Computed values

Formula  Space group  System  Theory  Remark  Result
B2Ni3  Immm  -2% [001] uniaxial strain  DFT (PBEsol)  -  density of states within about 0.2 eV of the Fermi level 0.429 states/eV per atom; energy relative to the unstrained cell 2.620 meV/atom; uniaxial stress, positive in tension -4.868 GPa
Ag4Mo  I4/m  -  r2SCAN meta-GGA  -  density of states within about 0.2 eV of the Fermi level 0.451 states/eV per atom; spin polarisation near the Fermi level 7.90 %; largest spin moment on one atom 2.698 μB
As2CuU  P4/nmm  (001)-plane biaxial strain: +1.5%  DFT-LDA  -  density of states within about 0.2 eV of the Fermi level 1.868 states/eV per atom; spin polarisation near the Fermi level 80.47 %
Al3Co4Si  R3  +3.6% [1-100]/[0001] shear strain  DFT-LDA  -  density of states within about 0.2 eV of the Fermi level 0.820 states/eV per atom
Hf2N4Zr3  P-3m1  (0001)-plane biaxial strain: -1.5%  r2SCAN meta-GGA  doubtful: the average over energy may be far from the value at the Fermi level itself, and can even change the other way  density of states within about 0.2 eV of the Fermi level 0.366 states/eV per atom
Cr6SnPb  Pm-3  on the lattice of Mo6SnPb  v2-sregTM  doubtful: a control may not isolate what it is meant to, or may not be quite as described  density of states within about 0.2 eV of the Fermi level 0.842 states/eV per atom
hexagonal OZr  -  (0001)-plane biaxial strain: +1.5%  BLYP  -  density of states within about 0.2 eV of the Fermi level 0.083 states/eV per atom; energy relative to the unstrained cell 5.617 meV/atom; mean in-plane stress, positive in tension 4.167 GPa
Fe2La3O3P2  I4/mmm  +4.5% [100]/[001] shear strain  DFT (PBEsol)  -  density of states within about 0.2 eV of the Fermi level 0.382 states/eV per atom; energy relative to the unstrained cell 5.701 meV/atom; shear stress 2.783 GPa
O2Sc6SnZr  Cm  -  MS0  -  density of states within about 0.2 eV of the Fermi level 0.872 states/eV per atom
S3TeTi2  P3m1  P = 6 GPa  optB88-vdW  -  density of states within about 0.2 eV of the Fermi level 0.364 states/eV per atom
Mg2NiGaO6  R3  +1% biaxial strain in the (0001) plane  r2SCAN meta-GGA  -  density of states within about 0.2 eV of the Fermi level 0.481 states/eV per atom; spin polarisation near the Fermi level -96.16 %; largest spin moment on one atom 0.171 μB; energy relative to the unstrained cell 1.721 meV/atom; mean in-plane stress, positive in tension 3.313 GPa
Cr7V  I4/mmm  P = 2 GPa  HISS  -  density of states within about 0.2 eV of the Fermi level 0.406 states/eV per atom
Cr5Nb3  Im-3m  -  DFT-LDA  -  density of states within about 0.2 eV of the Fermi level 0.646 states/eV per atom
MoRh  Cmmm  -  LAK  -  density of states within about 0.2 eV of the Fermi level 0.833 states/eV per atom; mean Fermi velocity 3.766 10⁵ m/s
CoIrNi2Sc4  R-3m  -  r2SCAN meta-GGA  -  density of states within about 0.2 eV of the Fermi level 0.595 states/eV per atom
La2Pd  R-3m  -  vdW-DF-C09  -  density of states within about 0.2 eV of the Fermi level 1.239 states/eV per atom; mean Fermi velocity 3.652 10⁵ m/s